Calculated properties

AgCd₂AlS₄ (space group I4̄2m) was studied in r²SCAN, where its mean Bader charge on silver atoms equals 0.43 e, its mean Bader charge on cadmium atoms equals 0.95 e, its mean Bader charge on aluminum atoms equals 2.35 e and its mean Bader charge on sulfur atoms equals -1.17 e. BaAg₅Sn₇ (space group Imm2) was studied in r²SCAN, where its mean Bader charge on barium atoms equals 1.21 e, its mean Bader charge on silver atoms equals -0.21 e and its mean Bader charge on tin atoms equals -0.03 e. BiInSe₃ (space group Pnma) was studied in r²SCAN+rVV10, where its mean Bader charge on bismuth atoms equals 1.12 e, its mean Bader charge on indium atoms equals 1.23 e and its mean Bader charge on selenium atoms equals -0.78 e. Within r²SCAN+rVV10, LiPaSb₂S₆ (space group R3) is found to have a mean Bader charge on lithium atoms of 0.91 e, a mean Bader charge on protactinium atoms of 2.33 e, a mean Bader charge on antimony atoms of 1.32 e and a mean Bader charge on sulfur atoms of -0.98 e. Ac₄AgO₇ (space group C2/m) was studied in r²SCAN, where its mean Bader charge on silver atoms equals 0.76 e, its mean Bader charge on actinium atoms equals 2.22 e and its mean Bader charge on oxygen atoms equals -1.38 e. Within r²SCAN, Eu₃InO₆ (space group Cmc2₁) is found to have a mean Bader charge on europium atoms of 2.07 e, a mean Bader charge on indium atoms of 1.77 e and a mean Bader charge on oxygen atoms of -1.33 e. Within r²SCAN, Ba2AgBiO6 (space group Fm-3m) is found to have a mean Bader charge on silver atoms of 1.30 e, a mean Bader charge on barium atoms of 1.61 e, a mean Bader charge on bismuth atoms of 2.46 e and a mean Bader charge on oxygen atoms of -1.16 e. Within r²SCAN, RbNdP4O12 (space group P21/c) is found to have a mean Bader charge on rubidium atoms of 0.91 e, a mean Bader charge on neodymium atoms of 2.41 e, a mean Bader charge on phosphorus atoms of 3.87 e and a mean Bader charge on oxygen atoms of -1.57 e. Within r²SCAN, Fe₁₀GaB₃ (space group Fm3̄m) is found to have a mean Bader charge on iron atoms of 0.26 e, a mean Bader charge on gallium atoms of 0.11 e and a mean Bader charge on boron atoms of -0.92 e. Within r²SCAN, aluminum potassium sulfate (KAl(SO₄)₂) (space group C2/m) is found to have a mean Bader charge on potassium atoms of 0.91 e, a mean Bader charge on aluminum atoms of 2.63 e, a mean Bader charge on sulfur atoms of 4.14 e and a mean Bader charge on oxygen atoms of -1.48 e. MgRh₂IrO₆ (space group R3) was studied in r²SCAN, where its mean Bader charge on magnesium atoms equals 1.76 e, its mean Bader charge on rhodium atoms equals 1.37 e, its mean Bader charge on iridium atoms equals 1.75 e and its mean Bader charge on oxygen atoms equals -1.04 e. Within r²SCAN, Ti₈Ge₂Sb (space group C2/m) is found to have a mean Bader charge on titanium atoms of 0.66 e, a mean Bader charge on germanium atoms of -1.80 e and a mean Bader charge on antimony atoms of -1.67 e. Within r²SCAN, Zr6Sn2O (space group P4/mnc) is found to have a mean Bader charge on zirconium atoms of 0.79 e, a mean Bader charge on tin atoms of -1.62 e and a mean Bader charge on oxygen atoms of -1.52 e. Pd₆CuAg₂ (space group Fmmm) was studied in r²SCAN, where its mean Bader charge on palladium atoms equals -0.08 e, its mean Bader charge on copper atoms equals 0.28 e and its mean Bader charge on silver atoms equals 0.10 e. Within r²SCAN+U, Ca₂NbWO₆ (space group P2₁/c) is found to have a mean Bader charge on calcium atoms of 1.60 e, a mean Bader charge on niobium atoms of 2.80 e, a mean Bader charge on tungsten atoms of 2.10 e and a mean Bader charge on oxygen atoms of -1.35 e. Within r²SCAN, Na₂InTiS₄ (space group P2/m) is found to have a mean Bader charge on sodium atoms of 0.86 e, a mean Bader charge on indium atoms of 1.43 e, a mean Bader charge on titanium atoms of 1.76 e and a mean Bader charge on sulfur atoms of -1.23 e. Within r²SCAN, Nb₇Ru (space group I4/mmm) is found to have a mean Bader charge on niobium atoms of 0.21 e and a mean Bader charge on ruthenium atoms of -1.47 e. TiV4Fe (space group C2/m) was studied in r²SCAN, where its mean Bader charge on titanium atoms equals 0.99 e, its mean Bader charge on vanadium atoms equals 0.07 e and its mean Bader charge on iron atoms equals -1.28 e. Li₂SrCrN₃ (space group Pbca) was studied in r²SCAN, where its mean Bader charge on lithium atoms equals 0.87 e, its mean Bader charge on strontium atoms equals 1.50 e, its mean Bader charge on chromium atoms equals 1.59 e and its mean Bader charge on nitrogen atoms equals -1.61 e. Sc₆CSe₂ (space group P2₁/c) was studied in r²SCAN, where its mean Bader charge on scandium atoms equals 1.00 e, its mean Bader charge on carbon atoms equals -2.41 e and its mean Bader charge on selenium atoms equals -1.80 e. Within r²SCAN, Ti₄Nb₅In₂ (space group C2/m) is found to have a mean Bader charge on titanium atoms of 0.85 e, a mean Bader charge on niobium atoms of -0.31 e and a mean Bader charge on indium atoms of -0.92 e. Within r²SCAN, Sc₂Ru₅AlB₂ (space group P4/mbm) is found to have a mean Bader charge on scandium atoms of 1.59 e, a mean Bader charge on ruthenium atoms of -0.86 e, a mean Bader charge on aluminum atoms of 1.77 e and a mean Bader charge on boron atoms of -0.33 e. Within r²SCAN+rVV10, Bi₂ZnS₄ (space group Fd3̄m) is found to have a mean Bader charge on bismuth atoms of 1.39 e, a mean Bader charge on zinc atoms of 1.01 e and a mean Bader charge on sulfur atoms of -0.94 e. Within r²SCAN, Rb₂NaHoF₆ (space group I4/m) is found to have a mean Bader charge on rubidium atoms of 0.91 e, a mean Bader charge on sodium atoms of 0.90 e, a mean Bader charge on holmium atoms of 2.32 e and a mean Bader charge on fluorine atoms of -0.84 e.